HISS run on hexagonal YScCTe in P-6m2 finished: elastic constant C33 = 211.0 GPa, elastic constant C44 = 73.75 GPa, Poisson's ratio (Hill average) = 0.237, longitudinal speed of sound in a polycrystal = 5.830 km/s, transverse speed of sound in a polycrystal = 3.423 km/s, elastic Debye temperature = 415.2 K